Computed values

Calculations on MoCl5 adsorbed on NH/TiN(111) (1 ML, adsorbed at the next-layer N sites) (0.93 nm² surface unit cell, gas-phase pressure of 10 Pa) with transition-state theory on rev-vdW-DF2//r2SCAN+rVV10 (remark: not checked against measurements; crowded by its periodic images; the adsorbed molecule is an ion) yield a log10 of the equilibrium fractional coverage by the intact molecule, ignoring reactions (250 °C) of 0.0.
With transition-state theory on rev-vdW-DF2//r2SCAN+rVV10, we obtain for (cyclopentadienyl)tris(dimethylamido)hafnium adsorbed on a full inhibitor layer of trichloro(propyl)silane (bound by Si(nPr)Cl3 → SiC3H7Cl2* + Cl*; 2.0 per nm²) on clean (111) facet of Cu (1.48 nm² surface unit cell, gas-phase pressure of 10 Pa) (remark: not checked against measurements; with estimated vibrations) a log10 of the equilibrium fractional coverage by the intact molecule, ignoring reactions (250 °C) of -8.9.